DFT results

An ordered alloy with Ge substituting for 1 of 2 Si atoms in Si (Fd-3m, #227) (electrically neutral F-43m cell of SiGe, shear loading along [11-2] on (111), fully relaxed apart from the imposed shear) was studied in RPBE, where its true stress in shear at 35% strain equals 6.15 GPa. Within r²SCAN+rVV10, one K atom on free-standing monolayer 1H-MoSe2 with one Se vacancy in the upper face (remark: this method missed its lab check) is found to have a binding energy at the global-minimum site with respect to the free atom, positive if bound of 2.80 eV, a saddle-point energy for passing through, measured from the free-atom limit of 5.07 eV, an energy change on moving one K atom from the bulk to its most stable site of -1.87 eV, a transition-state energy of through-layer migration, bulk potassium as reference of 5.99 eV, an energy of the lowest-energy site referenced to the adatom on the pristine sheet of -1.18 eV and a transition-state energy for passing through the sheet, relative to an adatom on the pristine sheet of 6.68 eV. The reaction HF(g) → F(surface) + 1/2 H2(g) on initially bare Al(110), after adsorbing 8.9 F per nm² (0.90 nm² cell) was studied in r²SCAN+rVV10 (remark: this method missed its lab check; a rebuilt layer, which a real surface needn't reach), where its integral reaction energy at this coverage, averaged from zero coverage equals -1.97 eV. Within ωB97M-V//r²SCAN+rVV10, the reaction O-Mo(NtBu)2(NMe2)* → O-MoH(NtBu)2* + MeN=CH2 (β-hydride elimination; following O-H* + Mo(NtBu)2(NMe2)2 → O-Mo(NtBu)2(NMe2)* + HNMe2; the grafted Mo is bonded to one O of the surface) on α-cristobalite SiO2(101) with 4.9 single silanols per nm² (1.63 nm² cell) (remark: not checked against measurements) is found to have an Ea of 2.15 eV, a reverse reaction barrier relative to the adsorbed product state of 0.61 eV and a ΔE‡_overall, largest rise from any state to a subsequent one, desorption step included of 2.15 eV. Within optB88-vdW//rev-vdW-DF2, TiNBr2* → TiBr2* + N* on TiN(100) (N/Ti-terminated) (remark: the same calculation in rev-vdW-DF2 missed its lab check) is found to have a forward activation barrier from the adsorbed reactant of 2.96 eV. Within PBE0-D3(BJ)//ωB97X-D3(BJ), electron-impact dissociative attachment of C2F5 gas forming C2F4 and F⁻ (parent molecule: pentafluoroethyl radical) (remark: not checked against measurements) is found to have a 0 K thermochemical threshold energy of -0.07 eV. Within r²SCAN+rVV10, the band of the rock of CH3 bonded to N (mixed with the rock of CH3 bonded to C; the 2nd highest in wavenumber of 3 such; 5 modes per cell) at the reacting site after the step N-H* + Hf(NEtMe)4 → N-Hf(NEtMe)3* + HNEtMe on AlN(10-10) slab with a single H adsorbed on every top-layer N and a single NH2 on every top-layer Al (computational cell 0.9 nm² in area) (remark: noisy force constants; the product may have lower forms) is found to have a harmonic frequency ω of the band's lowest-frequency mode of 1097 cm⁻¹, a ν̃_harm of the band's highest-wavenumber component of 1144 cm⁻¹, a harmonic vibrational wavenumber for light polarised along the surface normal of 1128 cm⁻¹ and a harmonic wavenumber for an electric field parallel to the surface of 1136 cm⁻¹. aqueous Hf-O scission with HCl as the etching species (Hf(OH)2F-OHf(OH)3 cluster for HfO2) (3 extra explicit H2O, [preassociated etchant] = 1 M, via initial coordination of the entering group to the metal) was studied in ωB97M-V/C-PCM//B3LYP-D4 (remark: this method missed its lab check; the change with temperature is unreliable; the metal has fewer neighbors than in many solids, so may react far more easily than its film; the metal may hold too few waters; ωB97M-V's barriers on metals are below measured ones; forms with a further bridge, which can be much lower, were left out), where its log10 of the Eyring rate constant per bond (s⁻¹) at 80 °C and 1 M preassociated etchant equals 2.6. Within rev-vdW-DF2, CH adsorbed on Ru(0001) already carrying 3.9 O adatoms per square nanometre (slab area 1.02 × 10⁻¹⁴ cm² per cell) (remark: this method missed its lab check on clean surfaces) is found to have a reaction energy of formation from gaseous CH4 and gaseous H2 of 0.92 eV and a change in adsorption energy relative to the clean surface (positive = weaker binding) of 0.49 eV. tetragonal (P42/nmc) HfO2:Nb,N with Nb at a cation-site fraction of 12.5% and N at an anion-site fraction of 6.25% (σ = 0, single SQS configuration, Hf28Nb4O60N4) was studied in DFT-LDA (remark: not checked against measurements), where its min(apc, bpc, cpc) equals 5.005 Å, its median of the three pseudocubic lattice parameters equals 5.005 Å and its longest pseudocubic lattice parameter equals 5.124 Å. EtSH adsorbed on bare GaAs(110) (coverage 0.74 per nm², intact) was studied in rev-vdW-DF2//r²SCAN+rVV10 (remark: the same calculation in r2SCAN+rVV10 missed its lab check), where its adsorption energy (negative if bound) equals -0.90 eV. Cleavage along a (111) plane doped with Si at Cu sites in Cu (Fm-3m, #225) (Si areal density 4.52 nm⁻², i.e. 1 per 4 in-plane primitive cells, uncharged cell, interlayer spacing 2.06 Å at the cut) was studied in RPBE on rescaled r²SCAN geometries (remark: not checked against measurements), where its change in unrelaxed cleavage energy per Si atom with respect to the pristine crystal equals -0.31 eV, its ideal cleavage strength (rigid separation, estimated at the opening where the r2SCAN stress peaks) equals 16.7 GPa and its relative change in cohesive strength vs. the pure crystal (estimated at the r2SCAN peak-stress separation) equals -3.9 %.